Calculated properties

compound	symmetry	theory	minimum direct band gap (QSGW) [eV]
HB₃O₅	P2₁, No. 4	QSGW	12.48
PdCl₃	C2/c, No. 15	QSGW	1.64
Na₃BO₃	Cmc2₁, No. 36	QSGW	8.98